Calculated properties

crystal  system  theory  remark  lattice thermal conductivity at 300 K (1e21 defects/cm³) [W/(m K)]
4H-SiC  point defect F_{C}, 4H polytype, hexagonal (h) C site, neutral, 1 unpaired electron, F relaxed off the site, averaged over directions  PBEsol (partly with r²SCAN force constants) + T-matrix and Boltzmann transport  the same calculation in r2SCAN missed its lab check; leaves out scattering by the defect's spin or reorientation; may not be converged in the phonon mesh; rough, as it's largely extrapolated to long waves; from a small supercell, whose images affect the defect strongly; rough, as an atom is too loosely held to be harmonic  43.6